[r2SCAN+rVV10] CdZnSe2 (space group Cm), (30-1) surface, ending in Cd2Zn2Se3 over Se and, on the other side, ending in Se over Cd2Zn2Se3: mean surface excess energy per unit area = 0.52 J/m^2, mean tensile surface stress averaged over in-plane directions = 0.3 N/m
[r2SCAN] SrTiPt₂Al (101) (space group I4̄m2, no. 119), outermost layer half a layer of Sr, subsurface Ti and, on the other side, outermost layer half a layer of Sr, subsurface Al: mean surface excess energy per unit area = 1.37 J/m^2, mean tensile surface stress averaged over in-plane directions = 1.2 N/m
[r2SCAN] D024 ZrPd₃ (space group P6₃/mmc, no. 194), isolated Si impurity (remark: it replaces Zr; with a chemical potential of -2.91 eV for the replaced atom): enthalpy of solution from the pure element = -0.83 eV
[r2SCAN] Fe2Se3S (space group Pm), (001) surface, ending in Se over Fe and Se, from the bulk band edges: electron affinity = 4.20 eV
[r2SCAN] monoclinic HfO2 (space group P21/c), C on O's site next to interstitial F (remark: C_O–F_i(+1) can rearrange into a lower defect; C_O–F_i can rearrange into a lower defect; F_i can rearrange into a lower defect): Eb for C_O (q = +2) + Fᵢ (q = -1) → (C_O-Fᵢ) (q = +1) (energy released on pairing) = 2.31 eV
[r2SCAN+rVV10] WMo₃S₈ (0001) (space group P6̄m2, no. 187), outermost layer S, subsurface W, from the bulk band edges: valence band maximum below the vacuum level = 5.39 eV
[r2SCAN] TiPd₂ (101) (space group I4/mmm, no. 139), outermost layer Pd, subsurface Ti: shift of the outer Pd atoms toward the vacuum, relative to the slab midplane = -0.04 Å
[r2SCAN with HSE06 band edges] monoclinic CaGa₂O₄, N at the O position, 4e site at (0.14, 0.74, 0.07), most favorable growth conditions for the defect: defect formation energy with EF halfway between the VBM and CBM = 2.40 eV
[r2SCAN+rVV10] Sb₂Se₃ (201̄) (space group C2/m, no. 12), outermost layer SbSe, subsurface Se and Sb: shift of the outer Sb atoms toward the vacuum, relative to the slab midplane = -0.09 Å, shift of the outer Se atoms toward the vacuum, relative to the slab midplane = 0.36 Å
[r2SCAN] CsCl-type FeCo, isolated Sn impurity (remark: it replaces Fe; with a chemical potential of -0.43 eV for the replaced atom): enthalpy of solution from the pure element = 0.66 eV
[r2SCAN] BaFe₂P₂ (space group I4/mmm, no. 139), neutral Fe vacancy, iron chemical potential at its upper limit: formation energy = 1.28 eV
[r2SCAN+rVV10] YZrSb (110) (space group I4/mmm, no. 139), outermost layer YSb, subsurface Zr: WF = 3.54 eV